First-principles data

| compound | system | method | remark | result |
|---|---|---|---|---|
| an isolated pair of neutral I and Re atoms | lowest electronic state found, head-on collision, by centre-of-mass energy | scalar-relativistic PBE0 | not checked against measurements | distance of closest approach at 300 eV 1.012 Å; distance of closest approach at 1000 eV 0.756 Å; distance of closest approach at 3000 eV 0.557 Å |
| isolated neutral Cu–Nb atom pair | lowest state found, impact parameter b = 0, vs. Ecm | scalar-relativistic MP2 | not checked against measurements; less sure, as one determinant describes the pair poorly | distance of closest approach at 10 eV 1.498 Å; distance of closest approach at 30 eV 1.281 Å; distance of closest approach at 100 eV 1.031 Å |
| isolated neutral K–Os atom pair | lowest state found, impact parameter b = 0, vs. Ecm | scalar-relativistic LDA | not checked against measurements; lacks spin-orbit coupling, which matters here | distance of closest approach at 1 eV 1.854 Å; distance of closest approach at 3 eV 1.726 Å; distance of closest approach at 10 eV 1.538 Å; distance of closest approach at 30 eV 1.326 Å; distance of closest approach at 100 eV 1.066 Å |
| an isolated pair of neutral F and Cu atoms | lowest electronic state found, head-on collision, by centre-of-mass energy | scalar-relativistic CCSD(T) | not checked against measurements | distance of closest approach at 1 eV 1.309 Å; distance of closest approach at 3 eV 1.261 Å; distance of closest approach at 10 eV 1.154 Å; distance of closest approach at 30 eV 1.000 Å; distance of closest approach at 100 eV 0.783 Å; distance of closest approach at 300 eV 0.579 Å |
| isolated neutral As–Ru atom pair | lowest state found, impact parameter b = 0, vs. Ecm | scalar-relativistic r2SCAN | not checked against measurements | distance of closest approach at 1000 eV 0.626 Å; distance of closest approach at 3000 eV 0.4529 Å |
| an isolated pair of neutral S and Bi atoms | lowest electronic state found, head-on collision, by centre-of-mass energy | scalar-relativistic ωB97M-V | not checked against measurements; lacks spin-orbit coupling, which matters here | distance of closest approach at 1 eV 1.837 Å; distance of closest approach at 3 eV 1.769 Å; distance of closest approach at 10 eV 1.622 Å; distance of closest approach at 30 eV 1.411 Å; distance of closest approach at 100 eV 1.122 Å |
| isolated neutral Pd–I atom pair | lowest state found, impact parameter b = 0, vs. Ecm | scalar-relativistic Hartree-Fock | not checked against measurements | distance of closest approach at 1000 eV 0.724 Å; distance of closest approach at 3000 eV 0.522 Å |
| isolated neutral C–Ba atom pair | lowest state found, impact parameter b = 0, vs. Ecm | scalar-relativistic MP2 | not checked against measurements | distance of closest approach at 1 eV 1.627 Å; distance of closest approach at 3 eV 1.531 Å; distance of closest approach at 10 eV 1.357 Å; distance of closest approach at 30 eV 1.153 Å; distance of closest approach at 100 eV 0.902 Å; distance of closest approach at 300 eV 0.659 Å |
| an isolated pair of neutral Sb and Ba atoms | lowest electronic state found, head-on collision, by centre-of-mass energy | scalar-relativistic MP2 | not checked against measurements | distance of closest approach at 1 eV 2.365 Å; distance of closest approach at 3 eV 2.212 Å; distance of closest approach at 10 eV 1.956 Å; distance of closest approach at 30 eV 1.658 Å; distance of closest approach at 100 eV 1.317 Å; distance of closest approach at 300 eV 1.023 Å |
| isolated neutral Mg–I atom pair | lowest state found, impact parameter b = 0, vs. Ecm | scalar-relativistic ωB97M-V | not checked against measurements | distance of closest approach at 1000 eV 0.535 Å; distance of closest approach at 3000 eV 0.3589 Å |
| isolated neutral Co–Cs atom pair | lowest state found, impact parameter b = 0, vs. Ecm | scalar-relativistic r2SCAN | not checked against measurements; r2SCAN's free Co atom has a configuration that isn't the lowest in CCSD(T) | distance of closest approach at 1 eV 1.949 Å; distance of closest approach at 3 eV 1.804 Å; distance of closest approach at 10 eV 1.573 Å; distance of closest approach at 30 eV 1.344 Å; distance of closest approach at 100 eV 1.085 Å |
| isolated neutral Nb–Xe atom pair | lowest state found, impact parameter b = 0, vs. Ecm | scalar-relativistic r2SCAN | not checked against measurements | distance of closest approach at 1 eV 2.389 Å; distance of closest approach at 3 eV 2.171 Å; distance of closest approach at 10 eV 1.886 Å; distance of closest approach at 30 eV 1.597 Å; distance of closest approach at 100 eV 1.271 Å; distance of closest approach at 300 eV 0.979 Å |